{"compound": "HfO₂, o-phase, Pbca, antipolar", "system": "in-plane cell vectors of the polar phase's (011) plane scaled by 0% biaxial strain, own orientation of lowest energy", "method": "r2SCAN+rVV10", "volume per cation site [Å³]": 32.96, "in-plane film stress, averaged over the two in-plane directions (tensile > 0) [GPa]": 1.0}
{"compound": "CCHC adspecies on the Al termination of Al₃Ta(110)", "method": "r2SCAN+rVV10//rev-vdW-DF2", "remark": "the same calculation in rev-vdW-DF2 missed its lab check", "formation energy referenced to gas-phase CH₄ and H₂ [eV]": 4.98}
{"compound": "AlN(10-10), with one NH2 on each top Al and one H on each top N", "system": "surface N atom (bonded to 3 H and Al; donating an H bond to F, donating an H bond to N; 0.1 Å above the adsorbate-free surface's top heavy atom) beside reacted HF (split into F (with no bond to the surface) and H (on N)), coverage 1.08 per nm²", "method": "r2SCAN ΔSCF on r2SCAN+rVV10 geometries", "remark": "its lab check passed, but had no case like this; other products may be lower", "N 1s XPS binding energy referred to the vacuum level of the surface before adsorption and calibrated to a single measured peak [eV]": 403.85, "N 1s binding energy shift relative to the substrate peak [eV]": 2.99, "N 1s core-level shift excluding final-state screening, relative to the same line of the substrate [eV]": 1.56, "final-state term of ΔEB(N 1s) relative to the substrate peak [eV]": 1.43}
{"compound": "a-Si₂N₂O with NH₂, OH and NH surface densities of 1.7, 3.4 and 3.4 nm⁻²", "system": "reaction O-[C3H9Si]* + MoO2Cl2 → O-MoOCl2(O[C3H9Si])* at a full inhibitor layer of (dimethylamino)trimethylsilane (bound by SiMe3(NMe2) + H* → SiC3H9* + C2H7N; 2.5 per nm²), less one molecule per cell,, in-plane cell area 1.18 nm², pressure of the gas 10 Pa", "method": "transition-state theory on rev-vdW-DF2//r2SCAN+rVV10", "remark": "not checked against measurements; an unconfirmed saddle; its edge-sharing tetrahedra may be unusually reactive; one patch of a glass that a learned potential made; the slab has a lower form; with estimated vibrations", "log k (base 10, k in s⁻¹) for the surface reaction from the adsorbed state at 400 °C": -3.1}
{"compound": "the reaction SiH3CH2CHCH2* → CH2CHCH2* + SiH3* on Si-terminated CoSi2(111)", "method": "harmonic transition-state theory on RPBE//rev-vdW-DF2", "log10 of the reverse rate coefficient in s⁻¹ per surface site at 300 °C, for unit coverages of the reacting species": -4.7, "log₁₀ of the surface reaction probability per collision from the gas phase at 300 °C": -20.4}
{"compound": "cubic yttrium(III) oxide", "space_group": "Ia3̄", "system": "aluminum-on-yttrium substitution, global-minimum configuration found for each charge state", "method": "HSE06", "remark": "not checked against measurements", "formation energy change ΔE_form of the defect in charge state 0 for a -1.5% hydrostatic change in cell volume [meV]": -187, "formation energy change ΔE_form of the defect in charge state 0 for a +1.5% hydrostatic change in cell volume [meV]": 175, "ΔEf at -2% biaxial strain in the (001) plane, lowest-energy defect orientation, q = 0 [meV]": -301, "ΔEf at +2% biaxial strain in the (001) plane, lowest-energy defect orientation, q = 0 [meV]": 164, "change in defect formation energy at -1% strain under uniaxial stress along [110] for charge state 0, most favorable orientation [meV]": -68, "change in defect formation energy at +1% strain under uniaxial stress along [110] for charge state 0, most favorable orientation [meV]": 7}
{"compound": "Ru(0001) with a quarter monolayer of atomic oxygen adsorbed at hcp hollows in a (2×2) arrangement", "system": "intact adsorbed MeSO3H, coverage 0.99 × 10¹⁴ cm⁻²", "method": "r2SCAN on r2SCAN+rVV10 geometries", "remark": "at best metastable, as a reacted form is lower", "work function Φ of the adsorbate/substrate system [eV]": 5.18}
{"compound": "single Br_Al defect in the first atomic layer of CoAl(110) (Al/Co termination)", "system": "off-site relaxation of Br", "method": "rev-vdW-DF2", "remark": "this method missed its lab check on pure metals", "substitutional formation energy E_f (μ_Br from gaseous HBr minus 1/2 H₂, μ_Al from bulk solid Al) [eV]": 0.98, "segregation energy relative to the equivalent site 4.1 Å below the surface (negative if this site is favored) [eV]": -4.34}
{"compound": "TiAlN₂", "space_group": "I4₁/amd", "system": "nickel-on-nitrogen substitution, atomically ordered alloy", "method": "r²SCAN", "remark": "not checked against measurements", "E_sol(Ni) vs. bulk Ni and N₂ [eV]": 7.34}
{"compound": "Lu5Si3", "space_group": "P63/mcm", "system": "r2SCAN structure", "method": "HSE06 + Boltzmann transport with a constant relaxation time", "remark": "the same calculation in r2SCAN missed its lab check on Hall coefficients for a constant mean free path", "ordinary RH (B ∥ a, B → 0, 295 K) [×10⁻¹⁰ m³/C]": -14.7, "initial slope dρ_H/dB of the ordinary Hall resistivity at 295 K for B ∥ c (negative if electron-like) [×10⁻¹⁰ m³/C]": -28.0, "ordinary ⟨RH⟩ (295 K, B → 0, orientation average) [×10⁻¹⁰ m³/C]": -19.1}
{"compound": "NiPdAs", "space_group": "P6̄2m", "system": "r2SCAN lattice parameters and atomic positions", "method": "PBEsol + Boltzmann transport with a constant mean free path", "remark": "not checked against measurements", "transverse orbital magnetoresistance Δρ/ρ at Bλ = 100 T nm (averaged over three axes) [%]": 2.1, "transverse orbital magnetoresistance Δρ/ρ at Bλ = 1000 T nm (averaged over three axes) [%]": 50, "ordinary (orbital) longitudinal magnetoresistance averaged over three axes at a field–mean-free-path product of 100 T nm [%]": 0.87, "ordinary (orbital) longitudinal magnetoresistance averaged over three axes at a field–mean-free-path product of 1000 T nm [%]": 16}
{"compound": "amorphous InGaZnO₄ with a low mass density of 5.24 g cm⁻³", "system": "O atom (bonded to 1 In and 2 Ga; 3.15 Å from the defect) at interstitial H (charge -1; as a hydroxyl; nearest metals Ga at 2.4 Å, Zn at 2.5 Å, Zn at 2.5 Å, In at 2.6 Å and In at 3.1 Å)", "method": "HSE06 on r2SCAN geometries", "remark": "such values missed their lab check; a learned potential made the glass; metals trap two of the electrons, and in HSE06 such forms are almost never as stable as charge +1; includes a lasting rearrangement of the glass", "¹⁷O QCC (C_Q) [MHz]": 4.51}
{"compound": "reaction NH₃* + F* → NH₂* + HF* on Mo(110) precovered with 10.7 F per nm²", "system": "surface cell area 1.12 nm²", "method": "harmonic transition-state theory on RPBE//rev-vdW-DF2", "remark": "an adsorbed state may be short-lived; the layer has a lower arrangement that the search missed; the layer rearranges into a higher form than its reference, and a lower one may exist", "log10 of the reverse rate coefficient in s⁻¹ per surface site at 300 °C, for unit coverages of the reacting species": 9.7}
{"compound": "the Al vacancy on Al-terminated D022 Al3Ti(001)", "system": "ideal cut, lowest-energy termination", "method": "r²SCAN", "remark": "not checked against measurements", "Vineyard prefactor [THz]": 7.8, "absolute value of the imaginary phonon frequency of the saddle-point configuration [THz]": 1.6}
{"compound": "O at an interstitial site of the asymmetric 31° (5̄ 3̄ 4)/(3̄ 2 1) grain boundary in θ-CuAl₂", "system": "88 sites prescreened with a machine-learned potential, this one at rank 2 from the most stable, 0.91 solute atoms per square nanometre", "method": "LAK + Landauer transport", "remark": "the same calculation in r2SCAN missed its lab check on pure metals' clean boundaries", "RA_doped − RA_clean [fΩ m²]": 0.061, "specific resistance [fΩ m²]": 1.10, "average probability that an electron coming from the (5̄ 3̄ 4) grain is reflected [%]": 51.2, "average probability that an electron coming from the (3̄ 2 1) grain is reflected [%]": 49.7, "areal Landauer conductance [×10¹⁵ S/m²]": 0.4604}
{"compound": "the gas-phase ion-pair formation e⁻ + MnBr(CO)4 → MnBr(CO)3⁻ + CO⁺ + e⁻", "method": "B2GP-PLYP-D3(BJ)//ωB97X-D3(BJ)", "remark": "not checked against measurements; the double hybrid and the other functionals disagree; spin-contaminated", "reaction threshold energy from thermochemistry at 0 K [eV]": 13.85}
{"compound": "clean W(110)", "system": "Si atom (in Cl2Si; bonded to 2 Cl, and to 4 W of the surface) of reacted Si2Cl6 (split into ClSi (on W), Cl2Si (on W) and 3 × Cl (on W)), coverage 0.88 × 10¹⁴ cm⁻²", "method": "RPBE ΔSCF on r2SCAN+rVV10 geometries", "remark": "its lab check passed, but had no case like this; other products may be lower", "Si 2p3/2 core-electron binding energy (CEBE) from EF on a scale anchored to one measured line [eV]": 100.17}
{"compound": "InGaZnO₄ (space group R3m) doped with 3.1×10²¹ cm⁻³ Ta on 25% of the Ga sites", "system": "Ga and Zn on separate crystal planes, periodically arranged neutral dopants, cell fixed to the undoped r2SCAN one, spin-orbit interaction omitted", "method": "TASK on r2SCAN geometries", "remark": "not checked against measurements", "rigid-band EF − E_CBM of the pure host at equal electron concentration [eV]": 1.899, "electronic density of states at EF from the undoped band structure, rigidly filled with the same number of conduction electrons [per eV per cm³]": 3.3e+21}
{"compound": "clean Cu(111)", "system": "reaction PhCOOH → C7H5O2* + H* (by C-H scission; PhCOOH = benzoic acid), in-plane cell area 0.88 nm², pressure of the gas 10 Pa", "method": "transition-state theory on optB88-vdW//r2SCAN+rVV10", "remark": "r2SCAN+rVV10 missed its lab check on sticking probabilities; assumes that the H is carried off; with estimated vibrations", "log10 of the net turnover frequency in s⁻¹ at 150 °C, neglecting competing reactions": -10.3, "log10 of the net turnover frequency in s⁻¹ at 250 °C, neglecting competing reactions": -8.4, "log10 of the net turnover frequency in s⁻¹ at 350 °C, neglecting competing reactions": -7.1, "log10 of the net turnover frequency in s⁻¹ at 450 °C, neglecting competing reactions": -6.1}
{"compound": "[GaCl₂(OH)(H₂O)₂] in water", "system": "trigonal bipyramid, spin singlet", "method": "ωB97M-V/SMD//B3LYP-D4 with no outer waters", "Ga charge in Knizia's intrinsic atomic orbital scheme [e]": 1.05, "IAO charge per coordinated Cl (avg.) [e]": -0.45, "OH ligand charge (IAO) [e]": -0.54, "IAO group charge averaged over the water ligands [e]": 0.19, "IAO partial charge of the most positively charged hydrogen atom [e]": 0.440}
{"compound": "Au_i in amorphous Ru₅₀Ta₅₀", "system": "initially placed in the largest voids and relaxed, averaged over sites", "method": "r²SCAN", "remark": "a learned potential made the glass", "Bader partial charge of gold at the transition state of the lowest-activation-energy hop [e]": -1.07, "Bader volume of Au at the saddle point of the lowest-barrier hop [Å³]": 20.2, "on-site magnetic moment of gold at the saddle point of the lowest-activation-energy hop [μB]": 0.0, "shortest interatomic distance to Au at the saddle point of the minimum-barrier jump [Å]": 2.54}
{"compound": "amorphous indium gallium zinc oxide with an atomic ratio of In:Ga:Zn = 1:1:2", "system": "O atom (bonded to 2 In and 1 Zn; 3.27 Å from the defect) at an O vacancy (charge 0; the missing O was bonded to 1 In, 1 Ga and 2 Zn; nearest metals Zn at 1.6 Å, Zn at 1.7 Å, In at 2.1 Å, Ga at 2.9 Å and Ga at 3.7 Å)", "method": "HSE06 on r2SCAN geometries", "remark": "such values missed their lab check; a learned potential made the glass; includes a lasting rearrangement of the glass", "¹⁷O QCC (C_Q) [MHz]": 6.99}
{"compound": "La_Hf point defect in Pca21-Hf₀.₅Zr₀.₅O₂, located at the 90° domain wall (head-to-tail configuration, wall plane (011))", "system": "a twin that exchanges b and c, by the operation (a,c,b), cations ordered in planes that alternate along a, charge -1, defect at (0, 0, 0) of the non-polar parent's cell, one defect per 75 Å² of wall", "method": "r2SCAN on r2SCAN+rVV10 geometries", "remark": "not checked against measurements; the periodic cell distorts the wall's potential step; the wall slides freely from some places; uncorrected for its images' field, which can attract the wall", "defect-to-DW binding energy (positive means attraction) [eV]": 0.168}
{"compound": "non-defect O atom near the interface of a-InGaZn₄O₇ with an a-HfO₂ overlayer", "system": "5.4 Å into the amorphous HfO2 from interface 1, total charge +1, reaction: O-H → H on another O, sought towards the channel's middle", "method": "HISS", "remark": "one path at one site in one model; not checked against measurements", "barrier height for the reverse reaction [eV]": 0.83}